Simulation summary

Formula; Symmetry; Case; Functional; Remark; Highest phonon wavenumber at q = 0 (without LO–TO splitting) [cm-1]
RaBaSe2; R-3m; using the RaSrSe2 cell parameters; r²SCAN; without LO-TO splitting; 147
ScMoV4; F-43m; -; HISS; without LO-TO splitting; 271
InGa2AlSb2As2; Cm; -3% uniaxial strain along [001], other dimensions held; r²SCAN; without LO-TO splitting; 356
AlSiTe3; C2/m; biaxially strained by +1% in the (001) plane; rVV10; without LO-TO splitting; 466
ZnYGaSe2STe; P1; on the lattice of ZnInGaSe2STe; r²SCAN; without LO-TO splitting; 334
YPt2Cu3; Imm2; -; MACE-MPA-0 (machine-learned potential); without LO-TO splitting; 273
Ba2PdSe; R-3m; -; MACE-MPA-0 (machine-learned potential); without LO-TO splitting; 110
TaTiFe4; F-43m; using the HfTiFe4 cell parameters; SevenNet-0 (machine-learned potential); without LO-TO splitting; 296
Pb2CdSn3Se6; C2/m; using the Pb2CdSn3S6 cell parameters; PET-MAD-S 1.6 (machine-learned potential); without LO-TO splitting; 162
In2TeSe; Cm; uniaxial strain ∥ [010]: +3%; rVV10; "doubtful: it relaxed to a cell whose proportions differ from the given one's by over 8%; without LO-TO splitting"; 184
HfSi2O6; Cm; -; MACE-MPA-0 (machine-learned potential); without LO-TO splitting; 874
Te4Sb3AsBr4; Cm; -; HSE06+D3(BJ); without LO-TO splitting; 216